First-principles data

1. triclinic SrAu2GeS2Se2 (P1): r2SCAN hole effective mass mh* harmonically averaged over directions 0.724 m0
2. Hf2N2O (C2/m): PBEsol hole effective mass mh* harmonically averaged over directions 0.874 m0